r2SCANh run on HgAg2GeS4 [#7] finished: formation energy per atom = -0.33 eV atom⁻¹
r²SCAN run on MnMg15Se16 [#229] finished: formation energy per atom = -1.43 eV atom⁻¹
r²SCAN run on WNb2Li3O6 [#2] finished: formation energy per atom = -2.39 eV atom⁻¹
r²SCAN run on ordered CuBSe0.5S1.5 [#5] finished: formation energy per atom = -0.38 eV atom⁻¹
r²SCAN run on ZrZnGa2 [I4/mmm] finished: formation energy per atom = -0.47 eV atom⁻¹
r²SCAN run on FeScP [#62] finished: formation energy per atom = -1.07 eV atom⁻¹
r2SCAN+rVV10 run on sulvanite NbCu3S4 finished: formation energy per atom = -0.69 eV atom⁻¹
r²SCAN run on Zn6O5F2 [#119] finished: formation energy per atom = -1.81 eV atom⁻¹
HSE06+D3 run on Ti13P2S27 [P3] finished: formation energy per atom = -1.32 eV atom⁻¹
r²SCAN run on Ni2Co [#194] finished: formation energy per atom = 0.01 eV atom⁻¹
r²SCAN run on Pb4TiIr3O14 [R-3m] finished: formation energy per atom = -1.37 eV atom⁻¹
r²SCAN run on Ti3C2Sb [#194] finished: formation energy per atom = -0.85 eV atom⁻¹
r2SCAN+rVV10 run on UO10Cl2 [#2] finished: formation energy per atom = -0.94 eV atom⁻¹
r²SCAN run on AlGeVO5 [#62] finished: formation energy per atom = -2.51 eV atom⁻¹
r²SCAN run on Os4Nd3SrSi12 [#44] finished: formation energy per atom = -0.58 eV atom⁻¹
r²SCAN run on FeCaB4 [#55] finished: formation energy per atom = -0.35 eV atom⁻¹